Compound, Space group, System, Functional, Remark, Result
rhombohedral Ag3AsO3, "R3c, no. 161", -, LDA, -, hole conductivity effective mass (directional harmonic mean) 1.243 m_e
monoclinic C6H6Se4, "P2_1, no. 4", at a pressure of 2 GPa, rVV10, doubtful, hole conductivity effective mass (directional harmonic mean) 1.266 m_e
rhombohedral Y2S2Se, "R-3m, no. 166", -, r2SCAN+D3(BJ), -, hole conductivity effective mass (directional harmonic mean) 1.104 m_e; shear modulus (VRH average) 17.07 GPa; aggregate Young's modulus Y (VRH) 43.86 GPa; C11 101.5 GPa; C12 30.18 GPa
trigonal Li2Ta2SeTe3, "P3m1, no. 156", at a pressure of 2 GPa, WC, -, hole conductivity effective mass (directional harmonic mean) 0.785 m_e
tetragonal CsNa2OCl, "P4/mbm, no. 127", -, GAM, doubtful, hole conductivity effective mass (directional harmonic mean) 1.319 m_e
monoclinic C4H3Cl2NS, "P2_1/c, no. 14", at a pressure of 3 GPa, r2SCAN+D3(BJ), -, hole conductivity effective mass (directional harmonic mean) 1.827 m_e
SrO2, I4/mmm, at 3 GPa, HSE, doubtful, hole conductivity effective mass (directional harmonic mean) 2.290 m_e
tetragonal Ba2SeH2, "I4/mmm, no. 139", uniaxially strained by +0.8% along [100], r²SCAN, doubtful: two programs disagree under PBEsol, hole conductivity effective mass (directional harmonic mean) 2.367 m_e
YGaO3, Pm-3m, on the lattice of LaGaO3, BEEF-vdW, -, hole conductivity effective mass (directional harmonic mean) 0.841 m_e
Na2SnSeTe, P21/m, -, r²SCAN, doubtful, hole conductivity effective mass (directional harmonic mean) 0.421 m_e
wolframite-type InVO4, -, biaxially strained by -1% in the (100) plane, optB88-vdW, -, hole conductivity effective mass (directional harmonic mean) 1.177 m_e
monoclinic PbHg3TeSe3, "Cm, no. 8", -, vdW-DF-cx, -, hole conductivity effective mass (directional harmonic mean) 0.444 m_e
monoclinic CaPb2O5, "C2/c, no. 15", -, GGA-PBEsol, doubtful, hole conductivity effective mass (directional harmonic mean) 2.140 m_e
trigonal BaPb2Te3, "P-3m1, no. 164", biaxially strained by +0.5% in the (0001) plane, rMS-RPBEl, -, hole conductivity effective mass (directional harmonic mean) 0.356 m_e; strain energy Es 0.232 meV/atom; average in-plane stress (tensile positive) 0.237 GPa
trigonal MgZn5Se6, "P3m1, no. 156", at the lattice parameters of MgZn5S6, GGA-PBEsol, -, hole conductivity effective mass (directional harmonic mean) 0.340 m_e
tetragonal NaAgGa2S4, "I-42m, no. 121", -, r²SCAN, doubtful, hole conductivity effective mass (directional harmonic mean) 1.085 m_e
triclinic C6H8I4Hg2N2, "P-1, no. 2", -, r2SCAN+D3(BJ), doubtful, hole conductivity effective mass (directional harmonic mean) 1.417 m_e
cubic GeTiO3, "Pm-3m, no. 221", -, mBJ, -, hole conductivity effective mass (directional harmonic mean) 0.514 m_e; median optical transition energy 5.579 eV
triclinic C18H16Cl2N4O2Se2, "P-1, no. 2", -, r2SCAN+D3(BJ), -, hole conductivity effective mass (directional harmonic mean) 4.473 m_e
KAgO2, Pmmm, "-3% biaxial strain in the (001) plane, other dimensions held", GGA-PBEsol, doubtful, hole conductivity effective mass (directional harmonic mean) 1.565 m_e
triclinic C28H26Si2, "P-1, no. 2", -, TASK, doubtful, hole conductivity effective mass (directional harmonic mean) 5.774 m_e
monoclinic Zn4HgS2Te3, "Cm, no. 8", -, r²SCAN, -, hole conductivity effective mass (directional harmonic mean) 0.415 m_e
monoclinic C22H14N2, "P2_1/c, no. 14", at a pressure of 1 GPa, TASK, doubtful, hole conductivity effective mass (directional harmonic mean) 2.663 m_e
BiPTe2S4, P1, -, r²SCAN, doubtful, hole conductivity effective mass (directional harmonic mean) 0.994 m_e